Simulation summary

- Al2PAs (R-3m): optB88-vdW theoretical smallest direct gap 0.699 eV
- ordered Sn0.75Si0.25SSe (P2/m, No. 10), (100) in-plane biaxial strain of +0.75%: PBE0 theoretical smallest direct gap 2.374 eV
- In2Al4As5Bi (P3m1, No. 156): HSE06 hybrid DFT theoretical smallest direct gap 0.354 eV
- ordered In0.125Ga0.875Se0.875S0.125 (P3m1, No. 156), (0001) in-plane biaxial strain of +1%: HSE06@PBE theoretical smallest direct gap 1.363 eV
- 8H-zinc monosulfide, (11-20) in-plane biaxial strain of +2.4%: r2SCAN+D4 theoretical smallest direct gap 2.348 eV [experiment: unstrained ZnS (8H, P63mc): band gap 3.83 eV]
- Rb2Au2SeS5 (C2): revM11 theoretical smallest direct gap 7.660 eV
- Tl2LiAgBr2Cl2 (Pmm2, No. 25), lattice fixed to that of Cs2LiAgBr2Cl2: HSE06 hybrid DFT theoretical smallest direct gap 3.835 eV, median ħω of optical transitions 7.202 eV
- TiRhCuSn (F-43m, No. 216): TASK (remark: doubtful: the gap is so narrow that the bands may be crossed or inverted) theoretical smallest direct gap 1.163 eV